{"compound": "titanium nitride", "space_group": "Fm3̄m", "system": "(331) face, bulk-terminated steps on Ti-terminated (111) terraces, most stable edge termination in PBEsol at chemical potentials midway between the elemental limits, lowest-coordinated atom Ti (CN = 3), N excess of 0.67 per step period versus bulk plus terraces", "method": "RPBE on rescaled PBEsol geometries", "remark": "not checked against measurements", "work function [eV]": 3.7, "measured": "TiN (Fm-3m): work function = 3.75 eV"}